When ZrCuSiAs-type LaZnAsO (temperature: 300) is calculated with Boltzmann equation in r²SCAN, the mean lattice thermal conductivity at 300 K by the Boltzmann equation in r2SCAN is 5.95 W/(m K), the lattice thermal conductivity in r2SCAN at 300 K in the worst direction is 3.06 W/(m K), the ratio of the lattice thermal conductivity in r2SCAN at 300 K in the best direction to that in the worst is 2.4, the mean width of the phonons, as a share of their frequency, in r2SCAN at 300 K is 2.0 % and the share of the lattice thermal conductivity that is tunnelling between modes at 300 K by the Boltzmann equation in r2SCAN is 2.38 %.